Relaxed structures from a DFT study of interstitial O near the interface of amorphous Al2O3 on β-Ga2O3(-201)

They can include metastable forms and reference structures, such as a clean host or a free molecule. Learned potentials proposed many of the starting structures, and made any amorphous part.

A periodic cell (Al48Ga60O163, charge +2), relaxed in r2SCAN:
271
Lattice="10.5862 0 0 0.3246 10.5813 0 0 0 25.3893" pbc="T T T"
Al 0.46 9.935 0.018
Ga 5.968 8.675 0.119
Ga 3.676 6.657 0.205
Ga 9.881 2.253 0.334
Ga 7.827 0.138 0.417
Ga 1.694 4.227 0.441
O 3.381 4.854 0.809
O 5.446 6.936 0.775
O 7.603 9.07 1.034
O 0.988 2.662 1.079
O 0.4 5.508 1.06
O 8.388 6.114 1.144
O 4.769 9.95 1.102
O 9.592 0.466 1.169
O 3.888 1.909 1.238
O 6.208 4.008 1.157
O 6.657 1.423 1.269
O 2.605 7.691 1.267
O 10.482 8.492 1.297
O 1.853 10.426 1.299
O 8.814 3.366 1.408
Ga 6.462 5.866 1.99
Ga 4.344 3.756 2.074
Ga 3.211 9.272 2.148
Ga 2.09 1.594 2.218
Ga 1.037 7.181 2.224
Ga 8.698 8.018 2.171
Ga 5.079 0.783 2.416
Ga 7.276 2.882 2.481
Ga 9.381 4.94 2.461
Ga 10.842 10.106 2.615
O 4.946 5.301 3.116
O 7.135 7.335 3.129
O 2.772 3.205 3.156
O 9.896 6.712 3.238
O 3.331 0.379 3.294
O 5.515 2.51 3.342
O 7.675 4.616 3.352
O 2.07 6.03 3.41
O 4.288 8.183 3.392
O 1.485 8.827 3.391
O 0.647 1.061 3.478
O 9.261 9.447 3.462
O 6.46 10.251 3.533
O 8.328 1.76 3.629
O 10.528 3.929 3.553
Ga 3.783 6.492 3.916
Ga 1.665 4.358 4.045
Ga 5.998 8.509 3.953
Ga 10.033 2.258 4.105
Ga 7.8 0.093 4.178
Ga 3.203 0.511 5.144
Ga 9.758 6.89 5.105
Ga 5.386 2.638 5.192
Ga 7.577 4.763 5.192
Ga 1.364 8.962 5.227
O 9.28 5.212 5.712
O 0.847 7.284 5.731
O 3.056 9.423 5.728
O 4.903 0.954 5.758
O 7.081 3.079 5.777
O 3.656 6.605 5.837
O 5.863 8.651 5.844
O 2.082 1.715 5.949
O 4.243 3.844 5.936
O 1.5 4.497 5.917
O 6.424 5.965 5.905
O 8.614 8.068 5.922
O 9.923 2.389 5.964
O 10.782 10.177 5.985
O 7.634 0.297 6.052
Ga 6.214 10.273 6.829
Ga 8.254 2.062 6.911
Ga 2.673 3.267 6.939
Ga 4.852 5.422 6.887
Ga 1.894 6.234 6.942
Ga 4.05 8.305 6.917
Ga 0.548 1.126 6.982
Ga 10.325 4.175 6.974
Ga 7.088 7.437 6.951
Ga 9.244 9.569 7.005
O 5.278 7.13 7.947
O 4.667 9.816 7.93
O 9.295 0.781 8.004
O 0.929 2.899 7.978
O 8.78 3.595 7.983
O 3.117 5.019 7.98
O 0.38 5.661 8.013
O 2.518 7.756 7.96
O 7.479 9.139 7.969
O 1.577 0.072 8.215
O 3.722 2.22 8.178
O 5.899 4.475 8.206
O 8.132 6.409 8.203
O 10.297 8.525 8.221
O 6.731 2.002 8.264
O 6.045 0.849 8.45
Ga 3.296 0.507 8.746
Ga 7.628 4.76 8.811
Ga 9.813 6.851 8.802
Ga 1.408 8.971 8.775
Ga 5.163 3.002 8.924
Ga 0.806 3.045 9.842
Ga 5.169 7.225 9.82
Ga 7.384 9.3 9.841
Ga 9.218 0.899 9.872
Ga 2.946 5.181 9.851
O 0.329 1.355 10.394
O 2.518 3.469 10.388
O 4.661 5.557 10.43
O 6.863 7.639 10.409
O 9.061 9.789 10.397
O 3.167 0.64 10.608
O 10.224 4.232 10.622
O 4.017 8.422 10.608
O 1.274 9.097 10.631
O 8.049 2.09 10.652
O 5.28 2.794 10.721
O 7.475 4.87 10.673
O 1.807 6.356 10.653
O 9.67 6.985 10.662
O 6.253 10.504 10.686
Ga 1.365 0.273 11.615
Ga 4.636 9.965 11.63
Ga 6.499 1.525 11.687
Ga 3.527 2.416 11.701
Ga 8.678 3.656 11.664
Ga 0.256 5.761 11.688
Ga 7.896 6.618 11.711
Ga 2.462 7.872 11.659
Ga 10.095 8.729 11.669
Ga 5.691 4.539 11.763
O 1.986 1.799 12.637
O 10.718 10.284 12.621
O 4.749 1.166 12.717
O 6.936 3.29 12.75
O 4.123 3.957 12.707
O 6.331 6.067 12.718
O 8.528 8.168 12.655
O 2.893 9.614 12.662
O 9.72 2.576 12.835
O 1.304 4.674 12.843
O 9.122 5.404 12.774
O 0.692 7.533 12.78
O 5.683 8.911 12.844
O 7.536 0.441 12.858
O 3.465 6.845 12.941
Ga 9.237 0.894 13.357
Ga 0.826 3 13.394
Ga 7.374 9.343 13.416
Ga 2.957 5.161 13.471
Ga 5.159 7.269 13.472
Al 2.808 9.73 14.435
Al 4.685 1.206 14.522
Al 6.899 3.374 14.55
Al 9.151 5.484 14.604
Al 0.574 7.635 14.594
O 6.311 1.752 15.007
O 4.467 10.149 14.95
O 8.557 3.863 15.091
O 0.203 5.966 15.114
O 2.18 8.23 15.149
O 1.31 0.239 15.152
O 9.099 0.977 15.193
O 0.752 2.912 15.222
O 5.677 4.523 15.223
O 2.889 5.051 15.276
O 8.025 6.671 15.319
O 5.341 7.368 15.315
O 7.277 9.484 15.259
O 3.541 2.304 15.354
O 10.002 8.749 15.393
Al 6.443 6.07 15.928
Al 1.876 1.715 16.007
Al 7.331 0.662 16.098
Al 4.076 3.891 16.096
Al 9.658 2.723 16.221
Al 5.58 9.043 16.167
Al 10.519 10.345 16.169
Al 1.373 5.146 16.444
Al 8.475 8.281 16.418
Al 2.363 8.298 16.949
O 5.679 0.121 17.086
O 0.121 1.364 17.129
O 7.983 2.229 17.09
O 10.494 4.168 17.19
O 8.743 10.182 17.233
O 1.53 6.772 17.344
O 6.759 8.064 17.336
O 3.965 9.043 17.257
O 2.669 4.153 17.428
O 6.941 5.239 17.398
O 2.625 1.03 17.546
O 1.052 9.437 17.465
O 5.117 3.487 17.686
O 9.329 7.189 17.703
Al 4.111 0.133 17.913
Al 6.993 3.407 18.093
Al 1.105 0.421 18.273
Al 8.222 5.94 18.365
Al 3.821 4.103 18.728
Al 0.351 7.413 18.671
Al 7.773 0.504 18.771
Al 10.225 4.102 18.92
O 8.472 4.247 18.99
Al 6.619 8.255 19.108
O 6.642 1.898 19.194
O 10.7 5.754 19.556
O 2.075 7.9 19.637
O 4.368 0.437 19.665
O 4.17 5.556 19.658
O 7.488 6.801 19.721
O 4.913 8.331 19.707
O 7.54 9.623 19.703
O 9.132 0.686 19.886
O 0.461 2.871 19.87
O 10.27 8.604 19.915
O 1.127 0.172 19.951
O 3.485 2.931 20.01
Al 3.594 7.169 20.11
Al 5.196 2.052 20.286
Al 1.939 3.074 20.827
Al 4.416 9.703 20.795
Al 10.544 1.285 20.924
Al 1.227 9.1 20.877
Al 9.008 9.594 20.905
O 5.81 3.707 20.96
Al 5.024 5.296 21.333
Al 0.323 5.816 21.305
Al 7.98 6.486 21.395
O 1.663 4.664 21.672
O 9.239 5.236 21.838
O 4.077 6.858 21.798
O 2.908 9.433 21.762
O 8.636 8.029 21.93
O 10.582 10.237 21.915
O 5.38 1.468 21.981
O 1.56 1.819 21.956
O 0.88 7.346 21.983
O 6.4 6.232 22.071
O 5.543 9.307 22.083
O 9.48 2.202 22.216
O 8.13 10.564 22.302
Al 6.146 0.065 22.751
Al 5.603 3.126 22.769
O 4.288 4.397 22.753
Al 5.476 7.633 22.827
Al 8.883 3.735 22.891
Al 9.247 0.641 23.223
Al 2.651 4.756 23.172
O 7.19 3.697 23.486
Al 3.103 9.408 23.559
Al 1.74 1.714 23.685
Al 0.976 7.37 23.727
Al 8.623 8.265 23.692
O 6.913 7.948 23.991
O 3.056 0.527 24.102
O 2.062 3.402 24.148
O 2.191 6.136 24.198
O 9.867 7.022 24.231
O 4.264 8.155 24.185
O 1.519 8.953 24.248
O 0.23 1.024 24.346
O 5.275 2.409 24.412
O 9.755 4.12 24.403
O 9.403 9.717 24.393
O 6.202 10.489 24.505
O 8.255 1.659 24.667
Al 4.491 0.963 25.148
Al 6.825 2.875 25.146
Al 9.587 5.636 25.286

A periodic cell (Al48Ga60O163), relaxed in r2SCAN:
271
Lattice="10.5862 0 0 0.3246 10.5813 0 0 0 25.3893" pbc="T T T"
Al 0.474 9.936 0.017
Ga 5.983 8.678 0.117
Ga 3.692 6.655 0.206
Ga 9.894 2.255 0.331
Ga 7.844 0.142 0.415
Ga 1.706 4.232 0.436
O 3.393 4.854 0.818
O 5.462 6.936 0.777
O 7.616 9.077 1.034
O 1 2.668 1.081
O 0.41 5.513 1.055
O 8.401 6.128 1.137
O 4.782 9.95 1.104
O 9.609 0.469 1.17
O 3.899 1.908 1.239
O 6.217 4.009 1.156
O 6.666 1.426 1.267
O 2.624 7.692 1.273
O 10.502 8.496 1.296
O 1.87 10.429 1.303
O 8.826 3.373 1.403
Ga 6.478 5.872 2.001
Ga 4.359 3.757 2.083
Ga 2.103 1.597 2.22
Ga 1.054 7.188 2.229
Ga 8.71 8.025 2.171
Ga 3.229 9.274 2.158
Ga 5.093 0.787 2.421
Ga 9.402 4.945 2.449
Ga 7.287 2.887 2.482
Ga 10.858 10.111 2.616
O 4.958 5.304 3.121
O 7.145 7.349 3.135
O 2.783 3.208 3.159
O 9.914 6.719 3.229
O 3.346 0.383 3.301
O 5.526 2.515 3.346
O 7.687 4.644 3.325
O 2.087 6.028 3.407
O 4.306 8.181 3.398
O 1.502 8.831 3.393
O 0.66 1.067 3.476
O 10.543 3.93 3.543
O 9.277 9.45 3.452
O 6.477 10.252 3.524
O 8.351 1.75 3.598
Ga 3.797 6.493 3.932
Ga 6.01 8.519 3.986
Ga 10.041 2.261 4.108
Ga 1.677 4.359 4.053
Ga 7.815 0.093 4.181
Ga 9.777 6.903 5.1
Ga 3.227 0.518 5.159
Ga 5.423 2.642 5.214
Ga 7.591 4.802 5.169
Ga 1.382 8.97 5.235
O 7.135 3.108 5.693
O 9.301 5.223 5.686
O 0.871 7.284 5.717
O 3.076 9.425 5.726
O 4.925 0.957 5.761
O 3.665 6.599 5.843
O 1.516 4.493 5.918
O 6.423 5.976 5.902
O 8.622 8.069 5.9
O 5.868 8.678 5.865
O 7.668 0.29 6.034
O 2.093 1.716 5.954
O 9.937 2.397 5.958
O 4.263 3.836 5.955
O 10.795 10.178 5.98
Ga 8.25 2.085 6.909
Ga 4.864 5.415 6.917
Ga 1.906 6.236 6.947
Ga 4.065 8.312 6.93
Ga 6.224 10.32 6.909
Ga 0.547 1.129 6.992
Ga 2.694 3.255 6.965
Ga 10.34 4.186 6.966
Ga 7.091 7.444 6.954
Ga 9.235 9.58 6.998
O 9.317 0.793 7.99
O 0.943 2.902 7.98
O 8.815 3.622 7.972
O 3.111 5.013 7.985
O 0.383 5.677 8.003
O 5.269 7.119 7.954
O 2.516 7.76 7.955
O 7.497 9.074 7.962
O 4.665 9.793 7.964
O 6.721 2.061 8.063
O 1.582 0.069 8.216
O 3.741 2.186 8.193
O 5.888 4.481 8.24
O 8.134 6.39 8.186
O 10.297 8.527 8.205
O 6.314 0.742 8.473
Ga 3.304 0.484 8.77
Ga 7.627 4.745 8.804
Ga 9.8 6.859 8.792
Ga 1.403 8.971 8.773
Ga 5.265 2.891 8.869
Ga 0.786 3.037 9.845
Ga 5.161 7.231 9.829
Ga 7.323 9.373 9.819
Ga 9.174 0.91 9.853
Ga 2.95 5.16 9.859
O 0.296 1.35 10.387
O 2.494 3.458 10.396
O 4.646 5.571 10.45
O 6.852 7.669 10.396
O 9.026 9.799 10.384
O 3.134 0.627 10.626
O 10.204 4.227 10.623
O 3.988 8.409 10.622
O 1.251 9.09 10.628
O 8.025 2.089 10.664
O 5.272 2.779 10.698
O 7.466 4.875 10.668
O 1.796 6.337 10.657
O 9.658 6.988 10.653
O 6.196 10.465 10.781
Ga 1.339 0.273 11.609
Ga 6.466 1.494 11.666
Ga 3.515 2.399 11.692
Ga 8.65 3.645 11.664
Ga 5.678 4.524 11.744
Ga 0.233 5.757 11.684
Ga 7.867 6.631 11.693
Ga 2.436 7.859 11.664
Ga 10.06 8.736 11.652
Ga 4.612 9.94 11.665
O 1.959 1.798 12.632
O 10.69 10.283 12.614
O 4.711 1.18 12.74
O 6.914 3.294 12.748
O 4.103 3.952 12.692
O 6.311 6.059 12.709
O 8.504 8.172 12.65
O 2.86 9.605 12.67
O 9.698 2.577 12.841
O 1.276 4.671 12.848
O 9.103 5.413 12.767
O 0.669 7.535 12.778
O 7.508 0.447 12.881
O 5.641 8.881 12.893
O 3.436 6.835 12.957
Ga 9.212 0.894 13.356
Ga 0.804 2.994 13.395
Ga 7.338 9.342 13.408
Ga 2.936 5.145 13.467
Ga 5.134 7.238 13.494
Al 2.782 9.733 14.441
Al 4.658 1.211 14.537
Al 6.876 3.376 14.544
Al 9.127 5.49 14.593
Al 0.554 7.639 14.594
O 6.285 1.759 15.018
O 4.433 10.155 14.959
O 1.283 0.246 15.145
O 8.535 3.87 15.081
O 10.765 5.971 15.111
O 9.083 0.983 15.194
O 0.73 2.916 15.224
O 5.656 4.528 15.216
O 2.157 8.233 15.157
O 2.865 5.047 15.275
O 8.001 6.672 15.315
O 5.312 7.354 15.339
O 7.254 9.479 15.258
O 3.512 2.31 15.365
O 9.979 8.752 15.393
Al 6.427 6.064 15.935
Al 1.846 1.713 16.016
Al 7.301 0.663 16.113
Al 4.053 3.896 16.104
Al 9.634 2.726 16.215
Al 5.555 9.045 16.169
Al 10.492 10.35 16.175
Al 1.349 5.152 16.448
Al 8.452 8.288 16.419
Al 2.338 8.303 16.963
O 5.642 0.118 17.068
O 0.107 1.372 17.129
O 7.973 2.244 17.079
O 10.471 4.172 17.187
O 8.722 10.193 17.233
O 1.499 6.778 17.343
O 6.746 8.069 17.339
O 3.944 9.04 17.267
O 2.641 4.17 17.44
O 6.93 5.235 17.402
O 2.601 1.028 17.549
O 1.033 9.449 17.453
O 5.089 3.506 17.668
O 9.307 7.184 17.699
Al 4.089 0.134 17.919
Al 6.971 3.395 18.096
Al 1.075 0.418 18.287
Al 8.212 5.933 18.364
Al 3.809 4.108 18.727
Al 0.323 7.417 18.682
Al 7.794 0.537 18.81
Al 10.216 4.095 18.919
O 8.463 4.245 18.994
Al 6.63 8.265 19.111
O 6.621 1.906 19.174
O 10.703 5.739 19.553
O 2.107 7.898 19.623
O 4.365 0.436 19.669
O 4.179 5.554 19.662
O 7.483 6.799 19.721
O 4.928 8.332 19.715
O 7.545 9.629 19.703
O 9.146 0.681 19.884
O 0.466 2.865 19.86
O 10.301 8.577 19.919
O 1.17 0.162 19.956
O 3.49 2.932 20.007
Al 3.612 7.168 20.113
Al 5.212 2.056 20.281
Al 1.941 3.06 20.82
Al 1.233 9.092 20.847
Al 4.414 9.704 20.796
Al 10.53 1.266 20.897
Al 9.057 9.599 20.858
O 5.819 3.711 20.972
Al 5.036 5.291 21.338
Al 0.332 5.816 21.299
Al 7.992 6.488 21.391
O 1.669 4.653 21.668
O 9.247 5.232 21.837
O 4.092 6.853 21.801
O 2.917 9.419 21.769
O 8.649 8.026 21.919
O 10.602 10.232 21.918
O 5.397 1.467 21.98
O 1.578 1.814 21.955
O 0.912 7.319 21.995
O 6.414 6.231 22.077
O 5.545 9.31 22.087
O 9.499 2.201 22.232
O 8.146 10.541 22.316
Al 6.163 0.061 22.745
Al 5.615 3.128 22.763
O 4.299 4.404 22.77
Al 5.49 7.633 22.824
Al 8.898 3.728 22.889
Al 9.265 0.638 23.207
Al 2.657 4.754 23.166
O 7.202 3.697 23.491
Al 3.114 9.404 23.555
Al 1.75 1.712 23.676
Al 0.99 7.366 23.727
Al 8.634 8.287 23.666
O 6.927 7.956 23.99
O 3.067 0.524 24.104
O 2.073 3.399 24.148
O 2.201 6.126 24.212
O 9.877 7.037 24.229
O 4.276 8.149 24.189
O 1.536 8.947 24.257
O 0.247 1.022 24.354
O 5.284 2.411 24.411
O 9.766 4.131 24.402
O 9.421 9.722 24.399
O 6.21 10.491 24.503
O 8.267 1.663 24.674
Al 4.502 0.964 25.146
Al 6.834 2.875 25.145
Al 9.596 5.65 25.277

A periodic cell (Al48Ga60O163), relaxed in r2SCAN:
271
Lattice="10.5862 0 0 0.3246 10.5813 0 0 0 25.3893" pbc="T T T"
Al 0.475 9.918 0.003
Ga 5.987 8.664 0.111
Ga 3.701 6.637 0.201
Ga 9.896 2.236 0.327
Ga 7.84 0.128 0.395
Ga 1.712 4.215 0.434
O 3.398 4.838 0.819
O 5.469 6.922 0.774
O 7.627 9.057 1.017
O 1.001 2.652 1.077
O 6.224 4.008 1.143
O 0.42 5.494 1.055
O 8.418 6.127 1.133
O 4.782 9.934 1.083
O 9.609 0.447 1.161
O 6.67 1.421 1.246
O 3.895 1.895 1.221
O 2.633 7.67 1.267
O 10.521 8.462 1.273
O 1.866 10.405 1.286
O 8.833 3.375 1.382
Ga 6.481 5.858 2
Ga 4.362 3.745 2.083
Ga 8.726 7.985 2.136
Ga 3.237 9.253 2.141
Ga 2.104 1.578 2.201
Ga 1.068 7.161 2.229
Ga 5.086 0.779 2.402
Ga 9.416 4.929 2.447
Ga 7.29 2.886 2.464
Ga 10.883 10.078 2.594
O 4.966 5.29 3.128
O 7.157 7.329 3.131
O 2.786 3.183 3.16
O 9.928 6.689 3.237
O 3.325 0.354 3.26
O 5.522 2.513 3.308
O 7.694 4.641 3.313
O 2.1 6.006 3.416
O 4.309 8.162 3.395
O 1.519 8.804 3.389
O 9.31 9.388 3.414
O 0.669 1.039 3.471
O 8.371 1.735 3.537
O 10.554 3.91 3.542
O 6.487 10.219 3.45
Ga 3.807 6.476 3.952
Ga 6.015 8.504 3.961
Ga 7.843 0.057 4.053
Ga 10.049 2.239 4.092
Ga 1.687 4.337 4.066
Ga 3.178 0.509 5.113
Ga 9.778 6.87 5.109
Ga 5.399 2.632 5.181
Ga 7.577 4.793 5.159
Ga 1.402 8.936 5.232
O 4.902 0.912 5.587
O 7.13 3.083 5.616
O 9.289 5.192 5.698
O 0.872 7.261 5.724
O 3.09 9.413 5.728
O 5.881 8.662 5.849
O 7.761 0.181 5.875
O 9.931 2.38 5.944
O 4.249 3.821 5.945
O 1.515 4.478 5.931
O 6.423 5.947 5.946
O 3.68 6.59 5.863
O 2.087 1.706 5.968
O 8.628 8.017 5.953
O 10.836 10.152 5.987
Ga 8.22 2.031 6.828
Ga 6.254 10.359 6.781
Ga 4.868 5.37 6.945
Ga 4.093 8.332 6.943
Ga 0.539 1.119 6.997
Ga 2.7 3.242 6.981
Ga 10.314 4.151 6.977
Ga 1.913 6.223 6.953
Ga 7.077 7.458 6.972
Ga 9.249 9.578 6.959
O 6.498 1.486 7.483
O 4.749 9.888 7.935
O 9.3 0.792 7.965
O 0.93 2.9 7.99
O 8.739 3.545 7.962
O 3.119 5.014 7.994
O 0.359 5.662 8
O 5.284 7.12 7.971
O 2.528 7.774 7.955
O 7.453 9.248 7.956
O 1.581 0.058 8.22
O 3.754 2.18 8.214
O 5.91 4.307 8.213
O 8.098 6.391 8.218
O 10.276 8.523 8.209
Ga 3.288 0.484 8.777
Ga 7.607 4.719 8.818
Ga 9.782 6.851 8.793
Ga 1.384 8.965 8.772
O 6.624 1.452 8.927
Ga 5.301 2.768 8.971
Ga 9.119 0.971 9.833
Ga 7.296 9.431 9.831
Ga 0.778 3.057 9.861
Ga 2.96 5.172 9.871
Ga 5.159 7.261 9.851
O 0.266 1.37 10.373
O 2.486 3.48 10.411
O 4.66 5.59 10.441
O 6.851 7.718 10.391
O 9.004 9.846 10.381
O 3.115 0.651 10.633
O 10.201 4.26 10.631
O 3.983 8.451 10.615
O 1.235 9.109 10.627
O 7.461 4.9 10.68
O 1.803 6.363 10.654
O 9.651 7.012 10.654
O 8.072 2.122 10.813
O 5.237 2.839 10.809
O 6.17 10.54 10.771
Ga 1.32 0.307 11.6
Ga 10.047 8.775 11.642
Ga 6.458 1.546 11.741
Ga 3.502 2.447 11.739
Ga 8.66 3.7 11.721
Ga 0.237 5.792 11.686
Ga 7.863 6.661 11.684
Ga 2.427 7.895 11.664
Ga 4.6 9.986 11.677
Ga 5.664 4.557 11.784
O 1.942 1.827 12.638
O 8.5 8.199 12.646
O 10.679 10.315 12.612
O 4.079 4.005 12.739
O 6.304 6.107 12.705
O 2.847 9.634 12.671
O 4.692 1.201 12.776
O 6.903 3.343 12.802
O 9.094 5.442 12.778
O 0.661 7.56 12.777
O 7.493 0.468 12.919
O 9.708 2.626 12.897
O 1.27 4.71 12.861
O 5.639 8.917 12.887
O 3.432 6.878 12.958
Ga 9.206 0.933 13.355
Ga 0.815 3.033 13.426
Ga 7.337 9.357 13.425
Ga 2.918 5.202 13.496
Ga 5.129 7.278 13.5
Al 2.768 9.758 14.443
Al 4.649 1.228 14.569
Al 6.866 3.407 14.59
Al 9.117 5.516 14.607
Al 0.542 7.661 14.594
O 6.275 1.784 15.044
O 4.42 10.169 14.971
O 8.53 3.9 15.108
O 10.755 5.994 15.118
O 1.276 0.276 15.15
O 9.08 1.005 15.2
O 5.643 4.564 15.242
O 2.144 8.256 15.159
O 0.742 2.956 15.253
O 2.855 5.085 15.3
O 7.99 6.699 15.322
O 5.3 7.381 15.342
O 7.245 9.495 15.271
O 3.504 2.334 15.382
O 9.97 8.774 15.393
Al 1.841 1.737 16.036
Al 6.418 6.102 15.962
Al 7.299 0.682 16.122
Al 4.045 3.923 16.116
Al 9.627 2.748 16.227
Al 5.544 9.063 16.177
Al 10.49 10.371 16.173
Al 8.448 8.305 16.426
Al 1.337 5.164 16.459
Al 2.328 8.317 16.965
O 5.631 0.129 17.075
O 0.102 1.391 17.137
O 7.968 2.262 17.085
O 10.457 4.194 17.201
O 8.714 10.206 17.239
O 1.491 6.791 17.347
O 6.734 8.069 17.34
O 3.934 9.05 17.275
O 6.932 5.246 17.411
O 2.631 4.176 17.451
O 1.026 9.466 17.451
O 2.595 1.04 17.561
O 5.086 3.517 17.678
O 9.303 7.196 17.703
Al 4.079 0.141 17.928
Al 6.966 3.405 18.109
Al 1.066 0.429 18.292
Al 8.218 5.937 18.37
Al 3.802 4.11 18.734
Al 0.32 7.419 18.686
Al 7.791 0.539 18.819
Al 10.209 4.097 18.932
O 8.457 4.25 19.009
Al 6.626 8.264 19.114
O 6.62 1.907 19.177
O 10.699 5.743 19.557
O 2.104 7.901 19.624
O 4.362 0.438 19.675
O 4.174 5.556 19.666
O 7.484 6.802 19.723
O 4.925 8.332 19.716
O 7.543 9.628 19.705
O 9.149 0.68 19.883
O 0.464 2.863 19.861
O 10.301 8.579 19.921
O 1.171 0.163 19.959
O 3.488 2.931 20.011
Al 3.608 7.17 20.116
Al 5.209 2.056 20.281
Al 1.939 3.056 20.821
Al 1.234 9.093 20.848
Al 4.415 9.703 20.797
Al 10.531 1.263 20.898
Al 9.058 9.596 20.858
O 5.818 3.711 20.968
Al 5.034 5.29 21.337
Al 0.332 5.813 21.303
Al 7.993 6.483 21.39
O 1.668 4.648 21.67
O 9.248 5.228 21.835
O 4.093 6.853 21.802
O 2.919 9.414 21.767
O 8.651 8.02 21.918
O 10.605 10.228 21.917
O 5.401 1.465 21.977
O 1.579 1.809 21.953
O 0.916 7.315 21.994
O 6.415 6.225 22.073
O 5.547 9.307 22.087
O 9.503 2.196 22.227
O 8.151 10.541 22.307
Al 6.169 0.059 22.737
Al 5.619 3.127 22.759
O 4.302 4.401 22.769
Al 5.493 7.628 22.82
Al 8.903 3.722 22.885
Al 9.269 0.633 23.203
Al 2.658 4.743 23.165
O 7.208 3.691 23.486
Al 3.121 9.393 23.552
Al 1.755 1.7 23.672
Al 0.997 7.355 23.726
Al 8.639 8.27 23.666
O 6.93 7.944 23.984
O 3.074 0.514 24.095
O 2.08 3.386 24.147
O 2.207 6.114 24.212
O 9.884 7.022 24.224
O 4.283 8.139 24.187
O 1.543 8.936 24.248
O 0.252 1.01 24.348
O 5.288 2.406 24.403
O 9.779 4.124 24.391
O 9.424 9.71 24.389
O 6.224 10.485 24.495
O 8.276 1.654 24.662
Al 4.51 0.956 25.133
Al 6.839 2.866 25.136
Al 9.609 5.635 25.273
